1. interstitial H near the interface of HfO2 on Ga-terminated GaAs(001), 4.4 Å into the amorphous HfO2 from interface 2, the lower cation-terminated (001) face of GaAs against HfO2, bonded to 1 O at charge +1, bonded to 2 Hf at charge -1: TASK (remark: one site in one model; one charge is only metastable; includes a wider rearrangement of the stack; the same calculation in HSE06 missed its lab check) transition level above valence band of GaAs (+1/-1) 1.57 eV
2. O vacancy with added H near the interface of Al2O3 on GaAs(001) terminated by Ga, 0.1 Å into the amorphous Al2O3 from interface 1, the upper cation-terminated (001) face of GaAs against Al2O3: HISS (remark: one site in one model; the same calculation in HSE06 missed its lab check) transition level above valence band of GaAs (+1/-1) 1.26 eV